Computed values

- PbTiO3 (lead titanium oxide) (space group P4mm), at 8 GPa: HSEsol calculated band gap 2.65 eV
- MoCo2Al (space group P4/mmm): PBEsol density of states within about 0.2 eV of the Fermi level 0.475 states/eV per atom, mean Fermi velocity 3.847 10⁵ m/s, shear modulus (Hill average) 144.4 GPa, Young's modulus (Hill average) 359.9 GPa, elastic constant C11 447.5 GPa, elastic constant C12 108.8 GPa
- 2H-GeSi, -0.8% biaxial strain in the (0001) plane: PBEsol calculated smallest direct gap 0.551 eV
- rock-salt barium selenide, at 6 GPa: GLLB-SC mean electron effective mass 0.39 electron masses
- CdPb (space group P4/mmm): LAK (remark: doubtful: it includes the strain energy of another functional's geometry) energy of mixing from Pb and Cd in the Fm-3m structure 57.35 meV/atom
- NaInSe2 (space group R-3m): PBEsol mean electron effective mass 0.34 electron masses
- BrIRb2 (space group P4/mmm): r2SCAN volume 46.5 Å³ per atom
- In2Ti (space group I4/mmm): r2SCAN density 7.281 g/cm³, mean distance to the nearest neighbour 2.953 Å, lattice constant a 3.107 Å, lattice constant c 13.11 Å, mean distance from the In site to its 12 nearest neighbours 3.157 Å